DFT results

Formula, Case, Theory, Remark, Result
B on Si's site with added H near the interface of pseudomorphic Si0.75Ge0.25 on Si(001), "Si0.75Ge0.25 side of interface 1, d = 3.4 Å", HISS, one site in one model; shallow levels aren't counted, stable charge across the gap of Si0.75Ge0.25 0.00 e
one F atom on free-standing graphene with a six-atom hole (one ring) whose 6 rim atoms each carry one F, at its landing spot on the sheet, rev-vdW-DF2 on r2SCAN+rVV10 geometries, -, net spin moment 0.72 μB